Computed values

## antimony replacing silicon at the interface of C54 TiSi$_2$(111) on Si(001), 1.12×10¹⁴ per cm²
DFT (r2SCAN) results
remark: an idealized interface; this method failed its lab check
shift of the electron barrier (doped less clean): 0.00 eV

## rutile-type ZnF$_2$(100)/In(101) interface
r2SCAN+rVV10 with HSE06 band edges results
electron barrier: 0.46 eV

## SiO$_2$(001) [P4$_1$2$_1$2]/RbLaO$_2$(10$\bar{1}$4) [R$\bar{3}$m] heterostructure
r2SCAN+rVV10 with HSE06 band edges results
valence offset (film less substrate): -3.81 eV
conduction offset (film less substrate): -1.00 eV

## monolayer MoSi2N4 on Mo(110)
r2SCAN+rVV10 with HSE06 band edges results
remark: this method failed a lab check: a barrier's change between two contacts, against spectra
electron barrier: -0.018 eV
hole barrier: 2.395 eV

## Ge in place of Si at the interface of C54-TiSi2(111) on Si(001), 1.12×10¹⁴ per cm²
DFT (r2SCAN) results
remark: an idealized interface; this method failed its lab check
energy relative to the main interface site (in place of Si, in the interior of Si): 0.02 eV
energy relative to the main interface site (in place of Si, in the seventh atomic layer of Si): 0.02 eV
energy relative to the main interface site (in place of Si, in the third atomic layer of Si): 0.00 eV
energy relative to the main interface site (in place of Si, in the second atomic layer of Si): 0.00 eV
energy relative to the main interface site (in place of Si, in the first atomic layer of Si): 0.04 eV
energy relative to the main interface site (in place of Si, in the interior of C54-TiSi2): 0.32 eV

## BeTe(110) [F$\bar{4}$3m]/Si(110) [Fd$\bar{3}$m] heterostructure, coincidence cell 3
r2SCAN+rVV10 results
remark: this method missed its lab check
valence offset (film less substrate): -0.27 eV
conduction offset (film less substrate): 1.01 eV

## NdAlO$_3$(0001) [R$\bar{3}$c]/MoS$_2$(0001) [P6$_3$/mmc] stack
r2SCAN+rVV10 results
work of separation: 0.40 J/m²
shortest distance across: 2.92 Å
interface dipole: 0.15 eV

## TbAs(100) [Fm$\bar{3}$m]/SmSF(001) [P4/nmm]
r2SCAN+rVV10 with HSE06 band edges results
remark: this method failed a lab check: a barrier's change between two metals on one substrate; 4f levels left out
electron barrier: -0.16 eV
hole barrier: 2.19 eV

## Sr-terminated cubic perovskite-type SrVO$_3$(001)/Sb(0001) interface
r2SCAN+rVV10 results
work of separation: 0.68 J/m²
work of adhesion (at most twice the metal's surface energy): 0.60 J/m²
contact angle: 0 degrees

## monolayer MoSSe stacked on monolayer PtSeS
r2SCAN+rVV10 with HSE06 band edges results
remark: this method failed a lab check: barrier for holes
hole barrier from the lower sheet into the upper: -1.035 eV

## TiSi$_2$(001) [Cmcm]/HgCdO$_2$(11$\bar{1}$) [C2/m] stack
r2SCAN+rVV10 results
remark: this method failed a lab check: work of separation
work of separation: 2.21 J/m²

## Bi(0001) [R$\bar{3}$m]/LaAlO$_3$(01$\bar{1}$2) [R$\bar{3}$c] stack
r2SCAN+rVV10 results
shortest distance across: 2.33 Å

## interfacial Y_Ni in NiSi(001)/Si(001), 1.12×10¹⁴ per cm²
DFT (r2SCAN) results
remark: another sort of site lies lower; an idealized interface; this method failed its lab check
electron barrier: 0.43 eV
hole barrier: 0.35 eV

## MoSi$_2$/Si(001), with Zr segregation
r2SCAN with HSE06 band edges results
remark: this method failed its lab check
electron barrier: 0.52 eV
hole barrier: 0.60 eV

## VSi-terminated A15-type V$_3$Si(001)/In(101) interface
r2SCAN+rVV10 results
work of separation: 2.47 J/m²
work of adhesion (at most twice the metal's surface energy): 1.03 J/m²
contact angle: 0 degrees
spacing: 2.20 Å

## PdSe(100) [P4$_2$/mbc]/BAs(111)B [F$\bar{4}$3m] stack
r2SCAN+rVV10 results
work of separation: 1.79 J/m²
shortest distance across: 1.99 Å
interface dipole: 0.25 eV

## SnS$_2$(0001) [P$\bar{3}$m1]/Lu$_2$Si$_2$O$_7$(010) [C2/m] heterostructure
r2SCAN+rVV10 with HSE06 band edges results
valence offset (film less substrate): -0.58 eV
conduction offset (film less substrate): -5.02 eV

## YB$_2$(11$\bar{2}$0) [P6/mmm]/Cu$_2$SiSe$_3$(010) [Cc] stack
r2SCAN+rVV10 results
remark: this method failed a lab check: work of separation
work of separation: 2.12 J/m²

## monolayer SnSe in contact with TaSe$_2$
r2SCAN+rVV10 with HSE06 band edges results
remark: this method failed a lab check: a barrier's change between two contacts, against spectra
electron barrier: 1.555 eV
hole barrier: -0.009 eV

## Ti$_3$Ga/O-terminated diamond(111)
DFT (r2SCAN) results
interface energy: -6.54 J/m²

## VSi2 on Si(001), with segregated Se
r2SCAN with HSE06 band edges results
remark: this method failed its lab check
electron barrier: 0.48 eV
hole barrier: 0.64 eV

## C(111) (diamond type)/NiAl(110) interface
r2SCAN+rVV10 results
spacing: 1.95 Å

## Zr$_3$Ru gate on HfSiO$_4$
DFT (r2SCAN) results
remark: a learned potential made the glass
work function of the parted electrode: 3.193 eV
unrelaxed work of separation: 2.884 J/m²

## Ta/Ge(111)
r2SCAN with HSE06 band edges results
electron barrier: 0.45 eV
hole barrier: 0.20 eV
experiment: Ta on Ge: Schottky barrier for electrons = 0.552 eV (n-type, sputtered, no nitrogen)